{"compound": "BaMg2Ag4", "space_group": "I4/mmm", "method": "mBEEF", "electronic density of states near the Fermi level (within about 0.4 eV) [states/eV per atom]": 0.366}
{"compound": "Sc3Hf5P8", "space_group": "R-3m", "system": "chlorine at the phosphorus position (Cl_P) (next to 4 Hf and 2 Sc), dopant: Cl, 6.25%", "method": "HISS", "electronic density of states near the Fermi level (within about 0.4 eV) [states/eV per atom]": 0.268}
{"compound": "Hf3Zr3CoSb2", "space_group": "P-62m", "method": "r²SCAN", "electronic density of states near the Fermi level (within about 0.4 eV) [states/eV per atom]": 0.748}
{"compound": "Ba2GaBi5", "space_group": "I4mm", "system": "neutral interstitial nitrogen (N_i), 32-atom supercell", "method": "PBEsol", "electronic density of states near the Fermi level (within about 0.4 eV) [states/eV per atom]": 0.480}
{"compound": "Sc3CuZn3Si2", "space_group": "P31m", "system": "neutral scandium-on-zinc antisite defect (Sc_Zn), 27-atom supercell", "method": "WC", "electronic density of states near the Fermi level (within about 0.4 eV) [states/eV per atom]": 0.425}
{"compound": "MnCo2Ge", "space_group": "Fm-3m", "system": "nickel at the manganese position (Ni_Mn), 1 in every 8 substituted", "method": "LDA", "electronic density of states near the Fermi level (within about 0.4 eV) [states/eV per atom]": 0.588, "spin polarisation near the Fermi level [%]": 8.89, "cell spin magnetic moment [μ_B]": 36.88, "maximum spin magnetic moment on a single atom [μ_B]": 2.896}
{"compound": "Ta3W2Fe", "space_group": "P4/mmm", "system": "neutral Fe vacancy, 24-atom cell", "method": "r²SCAN", "electronic density of states near the Fermi level (within about 0.4 eV) [states/eV per atom]": 0.695, "spin polarisation near the Fermi level [%]": 7.56, "cell spin magnetic moment [μ_B]": 1.65, "maximum spin magnetic moment on a single atom [μ_B]": 1.803}
{"compound": "Y4Ag", "space_group": "I4/m", "system": "neutral yttrium self-interstitial (Y_i), 25-atom supercell", "method": "HSE06", "electronic density of states near the Fermi level (within about 0.4 eV) [states/eV per atom]": 1.013}